First-principles data

rev-vdW-DF2 predicts that CH3CH(CH3)NCCH3 on Al/Cu-terminated θ-CuAl2(101) has a net adsorbate charge (Bader partitioning of the electron density) of -1.04 e, a ΔΦ upon adsorption (1 adsorbate per 1.41 nm²) of -0.72 eV and a highest harmonic vibrational frequency of the adsorbate of 3014 cm-1.
rev-vdW-DF2 predicts that adsorbed COOH on Ru(0001) with preadsorbed C2H5 at 4.9 per nm² (simulation cell of 1.02 nm² in the surface plane) (remark: the layer has a lower arrangement that the search missed; the search may have missed a lower arrangement of the layer) has a net adsorbate charge (Bader partitioning of the electron density) of -0.50 e, a work function shift upon adsorption of 0.21 eV and a highest harmonic vibrational frequency of the adsorbate of 3558 cm-1.
rev-vdW-DF2 predicts that adsorbed SiH3CH3 on NiSi(111) (mixed Ni/Si termination, Cl precoverage 6.9 nm⁻²) (simulation cell of 1.16 nm² in the surface plane) has a net adsorbate charge (Bader partitioning of the electron density) of 0.14 e, a work function shift upon adsorption of -0.54 eV and a highest harmonic vibrational frequency of the adsorbate of 3053 cm-1.
rev-vdW-DF2 gives SiH2Cl adsorbed on Ni-terminated δ-Ni2Si(100) (axes b < a < c) precovered with 22.9 Ni per nm² (simulation cell of 1.05 nm² in the surface plane) a net adsorbate charge (Bader partitioning of the electron density) of -0.03 e, a work function shift upon adsorption of 0.10 eV and a highest harmonic vibrational frequency of the adsorbate of 1504 cm-1.
r2SCAN+rVV10 gives PH3 on bare Si(111)-(2×2) featuring adatoms and rest atoms (molecular adsorbate, areal density 0.65 nm⁻²) (remark: the gap nearly closes, so it's sensitive to the cell and method; some Bader basins are ill defined) a Bader net charge on the adsorbed molecule or its fragments of 0.02 e.
rev-vdW-DF2 gives adsorbed NH2NH on Mo(110) with preadsorbed CO at 7.1 per nm² (simulation cell of 1.12 nm² in the surface plane) a net adsorbate charge (Bader partitioning of the electron density) of -0.33 e, a work function shift upon adsorption of -0.53 eV and a highest harmonic vibrational frequency of the adsorbate of 3298 cm-1.
rev-vdW-DF2 gives the Al(CH3)2 adsorbate on the Al termination of Al3Ta(110) with an existing CH3O adlayer (8.6 CH3O nm⁻²) (simulation cell of 1.4 nm² in the surface plane) (remark: the surface itself rearranges; the layer rearranges into a higher form than its reference, and a lower one may exist; an adsorbed state may be short-lived; the layer has a lower arrangement that the search missed) a net adsorbate charge (Bader partitioning of the electron density) of 0.88 e, a work function shift upon adsorption of 0.25 eV and a highest harmonic vibrational frequency of the adsorbate of 3035 cm-1.
rev-vdW-DF2 gives CH3 adsorbed on Si-terminated NiSi2(111) precovered with 1.7 PF3 per nm² (1.15 nm² cell) (remark: an adsorbed state may be short-lived) a net adsorbate charge (Bader partitioning of the electron density) of -0.62 e, a work function shift upon adsorption of -0.04 eV and a highest harmonic vibrational frequency of the adsorbate of 3010 cm-1.
rev-vdW-DF2 gives Co(CH2CHCH2)(CO)3 adsorbed on Co/Si-terminated CoSi(100) precovered with 2.6 CH2CHCH2 per nm² (1.56 nm² cell) a net adsorbate charge (Bader partitioning of the electron density) of -1.41 e, a work function shift upon adsorption of 0.23 eV and a highest harmonic vibrational frequency of the adsorbate of 3120 cm-1.
rev-vdW-DF2 predicts that CHCHCHCHC adsorbed on η2-CuAl(001) terminated by Al and Cu (axes b < c < a) has a net adsorbate charge (Bader partitioning of the electron density) of -2.35 e, a ΔΦ upon adsorption (1 adsorbate per 1.23 nm²) of 0.10 eV and a highest harmonic vibrational frequency of the adsorbate of 3059 cm-1.
rev-vdW-DF2 predicts that AlClF adsorbed on Al-terminated Ni2Al3(10-11) has a net adsorbate charge (Bader partitioning of the electron density) of -0.87 e, a ΔΦ upon adsorption (1 adsorbate per 1.21 nm²) of 0.78 eV and a highest harmonic vibrational frequency of the adsorbate of 517 cm-1.
rev-vdW-DF2 predicts that SiCl4 adsorbed on Si-terminated NbSi2(10-12) precovered with 3.9 CH3O per nm² (1.53 nm² cell) has a net adsorbate charge (Bader partitioning of the electron density) of -0.05 e, a work function shift upon adsorption of 0.12 eV and a highest harmonic vibrational frequency of the adsorbate of 585 cm-1.